DFT results

[harmonic transition-state theory on r2SCAN+rVV10//rev-vdW-DF2] H elimination from adsorbed cyclo[CH2CH2CH2CH2CH2CH] to adsorbed cyclo[CH2CH2CH2CH2CHCH] plus adsorbed H on the Si-terminated Mo3Si(110) surface (remark: the same calculation in rev-vdW-DF2 missed its lab check on barriers): log10 of the forward rate constant in s⁻¹ (200 °C) = 1.2, log10 of the forward rate constant in s⁻¹ (300 °C) = 3.4, log10 of the forward rate constant in s⁻¹ (400 °C) = 4.9, log10 of the backward rate constant in s⁻¹ (300 °C, per site at unit coverages) = 9.9
[r²SCAN] CoSi2 (Fm-3m, cubic), fluorite, sheared on the (111) plane in the [-1-12] direction, all other stresses relaxed to zero (remark: past the peak, where the crystal may have given way; past the first instability in r2SCAN): true shear stress (at 42.9% shear strain) = 20.7 GPa
[scalar-relativistic r2SCAN] two-atom system of uncharged Mg and Pd in free space, lowest-energy state found, separate α and β spatial orbitals: net number of unpaired spins (2.2 Å apart) = 0.00
[PBE0-D3(BJ)] gas-phase reaction SiHCl3 + NH3 → SiHCl2(NH2) + HCl: reaction enthalpy at 298 K = 24.4 kJ/mol, reaction entropy at 298 K and 1 bar = 14 J/(mol K)